When amorphous Ge9Si7.7Te16.7O66.7 is calculated with r2SCAN+rVV10 (remark: a learned potential made the glass), the dens. is 4.569 g/cm^3, the modulus of elasticity in tension is 50.8 GPa, the average cation CN is 4.09, the average bond length is 1.826 Å and the per-atom formation energy is -1.67 eV atom⁻¹. We ran r2SCAN+rVV10 on amorphous Bi25.1Si12.4O62.5 (remark: a learned potential made the glass) and found that its dens. is 6.818 g/cm^3, its modulus of elasticity in tension is 53.8 GPa, its average cation CN is 4.86, its average bond length is 2.118 Å and its per-atom formation energy is -1.95 eV atom⁻¹. We ran r2SCAN with HSE06's shift on amorphous Ge35Te50Se15 (remark: a learned potential made the glass; this method failed a lab check: Tauc gap, between like materials) and found that its calculated E_g (Tauc) is 0.580 eV. We ran r2SCAN+rVV10 on amorphous Al27.6Sr11.1La5.8O44.4N11.1 (remark: a learned potential made the glass) and found that its dens. is 4.000 g/cm^3, its modulus of elasticity in tension is 102 GPa, its average cation CN is 5.03, its average bond length is 2.190 Å and its per-atom formation energy is -2.88 eV atom⁻¹.